An O atom (bonded to 2 In and 1 Ga; to 2 In and 2 Ga without the defect; 2.79 Å from the defect) at an O vacancy holding two H (charge +2; as one H on metal and a hydroxyl; the missing O was bonded to 1 Ga and 3 Zn; nearest metals Zn at 1.8 Å, Zn at 1.9 Å, Zn at 2.7 Å, Ga at 3.1 Å and In at 3.4 Å) in am-InGaZnO4 was studied in r²SCAN (remark: such values missed their lab check; a learned potential made the glass), where its ¹⁷O quadrupole coupling C_Q (eQV_zz/h) equals 4.00 MHz and its asymmetry parameter of the nuclear quadrupole interaction equals 0.77.